Simulation summary

Formula	Space group	Method	Calculated band gap [eV]
iridium nickel gallium boride (IrNi2GaB)	P4/mmm	OFR2	0.00
intermetallic MgSnBi2	I-42d	r²SCAN+D3(BJ)	0.00